r2SCAN meta-GGA gives the Cl-substituted (112)[11̄0] STGB (Mo site) of C11b MoSi₂ (4.89 solute atoms per nm²) (remark: the solute changed the boundary's structure) a nearest-neighbor Cl-Si distance (shortest) of 2.16 Å, a nearest-neighbor Cl-Mo distance (shortest) of 2.56 Å, a Bader charge qB of the Cl impurity of -0.80 e and an additional expansion perpendicular to the boundary plane vs. the clean boundary of 0.99 Å.

r2SCAN meta-GGA predicts that Cl substituting for Co at the Σ9 (221)[1-10] symmetric tilt grain boundary in fluorite CoSi2 (2.36 solute atoms per nm²) (remark: the solute changed the boundary's structure) has a nearest-neighbor Cl-Si distance (shortest) of 2.33 Å, a Bader charge qB of the Cl impurity of -0.83 e and an additional expansion perpendicular to the boundary plane vs. the clean boundary of 0.29 Å.

r2SCAN meta-GGA gives Cl in place of Ti at the (011) twin boundary in C54-phase TiSi₂ (0.88 solute atoms per nm², with a the shortest axis and c the longest) a nearest-neighbor Cl-Si distance (shortest) of 2.32 Å, a nearest-neighbor Cl-Ti distance (shortest) of 2.50 Å, a Bader charge qB of the Cl impurity of -0.78 e and an additional expansion perpendicular to the boundary plane vs. the clean boundary of 0.05 Å.

r2SCAN meta-GGA gives the bound Cl–vacancy pair, with the vacancy on the Ru site, in RuSi (ruthenium monosilicide) (Pm3̄m) (Cl next to 6 Si and 2 Ru) a shortest Cl-Si interatomic distance of 2.23 Å, a shortest Cl-Ru interatomic distance of 2.44 Å and an off-centre distance of chlorine from the closest ideal ruthenium site (vacated) of 0.72 Å.